[DFT (r2SCAN)] amorphous InGaZnO4, Ga atom (with a share of the trapped electrons; neighbours O at 1.85, 1.90 and 1.95 Å; nearest metal In at 2.68 Å; 1.79 Å from the defect) at an O vacancy (charge 0; the missing O was bonded to 1 In, 1 Ga and 2 Zn; nearest metals Ga at 1.8 Å, In at 2.3 Å, Zn at 2.5 Å, Zn at 2.5 Å and Zn at 3.2 Å) (remark: such values missed their lab check; a learned potential made the glass; the sign means little, as η is near 1): quadrupole interaction constant C_Q of the ⁷¹Ga nucleus = -22.7 MHz, asymmetry ηQ of the quadrupole coupling tensor = 0.90
[LAK on r²SCAN geometries] amorphous In-Ga oxide (In:Ga = 3:1), Ga atom (bonded to 4 O; to 5 O without the defect; 2.44 Å from the defect) at an O vacancy holding one H (charge +1; as H on metal; the missing O was bonded to 1 In and 2 Ga; nearest metals Ga at 1.7 Å, In at 2.2 Å, Ga at 2.4 Å, Ga at 2.7 Å and Ga at 3.5 Å) (remark: such values missed their lab check; a learned potential made the glass): quadrupole interaction constant C_Q of the ⁷¹Ga nucleus = -20.1 MHz
[LAK on r²SCAN geometries] a-Ga-Zn-O (cation ratio Ga:Zn = 2:1), Ga atom (bonded to 4 O; 3.41 Å from the defect) at interstitial H (charge +1; as a hydroxyl; nearest metals Zn at 2.2 Å, Zn at 2.4 Å, Zn at 2.5 Å, Ga at 2.7 Å and Zn at 2.9 Å) (remark: such values missed their lab check; a learned potential made the glass): quadrupole interaction constant C_Q of the ⁷¹Ga nucleus = -14.7 MHz
[LAK on r²SCAN geometries] amorphous mixed oxide of indium, gallium and zinc in the atomic proportions 3:2:1, Ga atom (bonded to 4 O at 1.79 to 1.90 Å) (the lower in coupling of 2 such), defect-free, quenched sample 1 (remark: such values missed their lab check; a learned potential made the glass): quadrupole interaction constant C_Q of the ⁷¹Ga nucleus = -19.2 MHz
[HSE06 on r²SCAN geometries] amorphous mixed oxide of indium, gallium and zinc in the atomic proportions 1:2:1, Ga atom (bonded to 4 O at 1.80 to 1.85 Å) (the lower in coupling of 2 such), defect-free, quenched sample 3 (remark: such values missed their lab check; a learned potential made the glass): quadrupole interaction constant C_Q of the ⁷¹Ga nucleus = -12.3 MHz
[HSE06 on r²SCAN geometries] am-Ga₂O₃, Ga atom (bonded to 4 O; 3.64 Å from the defect) at an O vacancy holding one H (charge +1; as H on metal; the missing O was bonded to 4 Ga; nearest metals Ga at 1.8 Å, Ga at 2.1 Å, Ga at 2.2 Å, Ga at 2.3 Å and Ga at 3.4 Å) (remark: such values missed their lab check; a learned potential made the glass): quadrupole interaction constant C_Q of the ⁷¹Ga nucleus = -18.0 MHz
[HSE06 on r²SCAN geometries] amorphous mixed oxide of indium, gallium and zinc in the atomic proportions 1:3:2, Ga atom (neighbours O at 1.86, 1.87, 1.91, 1.92 and 2.10 Å; nearest metal Ga at 2.80 Å; 2.49 Å from the defect) at interstitial H (charge +1; as a hydroxyl; nearest metals Ga at 2.5 Å, In at 2.6 Å, Zn at 2.7 Å, Ga at 2.9 Å and Ga at 3.3 Å) (remark: such values missed their lab check; a learned potential made the glass): quadrupole interaction constant C_Q of the ⁷¹Ga nucleus = 5.9 MHz, asymmetry ηQ of the quadrupole coupling tensor = 0.59
[LAK on r²SCAN geometries] a-In-Ga-O (cation ratio In:Ga = 1:2), Ga atom (bonded to 4 O; 3.31 Å from the defect) at an O vacancy (charge 0; the missing O was bonded to 4 Ga; nearest metals Ga at 1.8 Å, Ga at 2.1 Å, Ga at 2.3 Å, Ga at 2.3 Å and Ga at 3.2 Å) (remark: such values missed their lab check; a learned potential made the glass): quadrupole interaction constant C_Q of the ⁷¹Ga nucleus = -7.8 MHz
[DFT (r2SCAN)] amorphous Ga-Zn oxide (Ga:Zn = 1:2), Ga atom (bonded to 4 O; 3.93 Å from the defect) at an O vacancy (charge +2; the missing O was bonded to 1 Ga and 2 Zn; nearest metals Zn at 2.1 Å, Ga at 2.5 Å, Zn at 2.5 Å, Ga at 2.6 Å and Ga at 3.7 Å) (remark: such values missed their lab check; a learned potential made the glass): quadrupole interaction constant C_Q of the ⁷¹Ga nucleus = -10.6 MHz, asymmetry ηQ of the quadrupole coupling tensor = 0.47
[DFT (r2SCAN)] amorphous mixed oxide of indium, gallium and zinc in the atomic proportions 2:2:1, Ga atom (bonded to 4 O; to 5 O without the defect; 3.70 Å from the defect) at interstitial H (charge -1; as H on metal; nearest metals Ga at 1.8 Å, Zn at 1.9 Å, In at 2.0 Å, Ga at 3.3 Å and Zn at 3.7 Å) (remark: such values missed their lab check; a learned potential made the glass; usually not the lowest form at this charge): quadrupole interaction constant C_Q of the ⁷¹Ga nucleus = -9.7 MHz, asymmetry ηQ of the quadrupole coupling tensor = 0.77
[DFT (r2SCAN)] amorphous mixed oxide of indium, gallium and zinc in the atomic proportions 4:2:3, Ga atom (bonded to 4 O; 3.75 Å from the defect) at an O vacancy holding one H (charge -1; as H on metal; the missing O was bonded to 2 In and 2 Zn; nearest metals In at 2.1 Å, Zn at 2.2 Å, Zn at 2.3 Å, In at 2.4 Å and In at 2.8 Å) (remark: such values missed their lab check; a learned potential made the glass; it may ionize in a larger cell; metals trap two of the electrons, and in HSE06 such forms are almost never as stable as charge +1): quadrupole interaction constant C_Q of the ⁷¹Ga nucleus = -18.8 MHz, asymmetry ηQ of the quadrupole coupling tensor = 0.72
[HSE06 on r²SCAN geometries] amorphous mixed oxide of indium, gallium and zinc in the atomic proportions 2:1:2, Ga atom (bonded to 4 O at 1.81 to 1.95 Å), defect-free, quenched sample 4 (remark: such values missed their lab check; a learned potential made the glass): quadrupole interaction constant C_Q of the ⁷¹Ga nucleus = 22.5 MHz
[LAK on r²SCAN geometries] amorphous mixed oxide of indium, gallium and zinc in the atomic proportions 1:3:6, Ga atom (bonded to 4 O; 2.64 Å from the defect) at interstitial H (charge -1; as H on metal; nearest metals Ga at 1.7 Å, Zn at 1.8 Å, Ga at 2.2 Å, Ga at 2.6 Å and In at 3.5 Å) (remark: such values missed their lab check; a learned potential made the glass; usually not the lowest form at this charge): quadrupole interaction constant C_Q of the ⁷¹Ga nucleus = 16.2 MHz
[DFT (r2SCAN)] amorphous In-Ga-Zn oxide (In:Ga:Zn = 2:1:1), Ga atom (bonded to 4 O; 3.37 Å from the defect) at an O vacancy holding one H (charge +1; as H on metal; the missing O was bonded to 1 Ga and 2 Zn; nearest metals Ga at 1.9 Å, Zn at 2.0 Å, Zn at 2.8 Å, Zn at 3.0 Å and Zn at 3.3 Å) (remark: such values missed their lab check; a learned potential made the glass): quadrupole interaction constant C_Q of the ⁷¹Ga nucleus = 10.3 MHz, asymmetry ηQ of the quadrupole coupling tensor = 0.34
[HSE06 on r²SCAN geometries] a-In-Ga-O (cation ratio In:Ga = 2:1), Ga atom (bonded to 5 O; 3.85 Å from the defect) at interstitial H (charge +1; as a hydroxyl; nearest metals In at 2.5 Å, In at 2.6 Å, Ga at 2.6 Å, In at 2.6 Å and In at 2.7 Å) (remark: such values missed their lab check; a learned potential made the glass): quadrupole interaction constant C_Q of the ⁷¹Ga nucleus = -8.1 MHz
[r²SCAN with semicore states] amorphous In-Ga-Zn oxide (In:Ga:Zn = 1:1:2), Ga atom (bonded to 5 O at 1.93 to 2.00 Å), defect-free, quenched sample 1 (remark: such values missed their lab check; a learned potential made the glass): quadrupole interaction constant C_Q of the ⁷¹Ga nucleus = 19.9 MHz
[DFT (r2SCAN)] a-Ga-Zn-O (cation ratio Ga:Zn = 5:1), Ga atom (bonded to 4 O at 1.82 to 1.88 Å) (the lower in coupling of 2 such), defect-free, quenched sample 1 (remark: such values missed their lab check; a learned potential made the glass): quadrupole interaction constant C_Q of the ⁷¹Ga nucleus = 11.4 MHz, asymmetry ηQ of the quadrupole coupling tensor = 0.67
[DFT (r2SCAN)] amorphous mixed oxide of indium, gallium and zinc in the atomic proportions 3:1:1, Ga atom (bonded to 4 O at 1.82 to 1.85 Å), defect-free, quenched sample 4 (remark: such values missed their lab check; a learned potential made the glass): quadrupole interaction constant C_Q of the ⁷¹Ga nucleus = 10.9 MHz, asymmetry ηQ of the quadrupole coupling tensor = 0.56
[HSE06 on r²SCAN geometries] amorphous In-Ga oxide (In:Ga = 1:1), Ga atom (neighbours O at 1.83, 1.86 and 1.89 Å; H at 1.58 Å; nearest metal Ga at 2.90 Å; 1.58 Å from the defect) at an O vacancy holding two H (charge +2; as one H on metal and a hydroxyl; the missing O was bonded to 1 In and 2 Ga; nearest metals Ga at 1.6 Å, In at 2.1 Å, Ga at 2.7 Å, Ga at 3.0 Å and In at 3.2 Å) (remark: such values missed their lab check; a learned potential made the glass; the sign means little, as η is near 1): quadrupole interaction constant C_Q of the ⁷¹Ga nucleus = -14.2 MHz, asymmetry ηQ of the quadrupole coupling tensor = 0.92
[HSE06 on r²SCAN geometries] amorphous mixed oxide of indium, gallium and zinc in the atomic proportions 3:1:2, Ga atom (bonded to 4 O at 1.85 to 1.88 Å), defect-free, quenched sample 1 (remark: such values missed their lab check; a learned potential made the glass): quadrupole interaction constant C_Q of the ⁷¹Ga nucleus = 14.3 MHz
[HSE06 on r²SCAN geometries] a-Ga-Zn-O (cation ratio Ga:Zn = 1:1), Ga atom (bonded to 4 O; 3.69 Å from the defect) at an O vacancy holding two H (charge 0; as two H on metals; the missing O was bonded to 2 Ga and 1 Zn; nearest metals Ga at 1.8 Å, Zn at 1.9 Å, Ga at 2.2 Å, Zn at 3.2 Å and Ga at 3.2 Å) (remark: such values missed their lab check; a learned potential made the glass): quadrupole interaction constant C_Q of the ⁷¹Ga nucleus = -12.0 MHz
[LAK on r²SCAN geometries] a-In-Ga-O (cation ratio In:Ga = 1:5), Ga atom (bonded to 4 O; 3.43 Å from the defect) at an O vacancy (charge 0; the missing O was bonded to 3 Ga; nearest metals Ga at 1.4 Å, Ga at 1.5 Å, Ga at 2.3 Å, Ga at 2.7 Å and Ga at 3.4 Å) (remark: such values missed their lab check; a learned potential made the glass; includes a lasting rearrangement of the glass): quadrupole interaction constant C_Q of the ⁷¹Ga nucleus = 17.7 MHz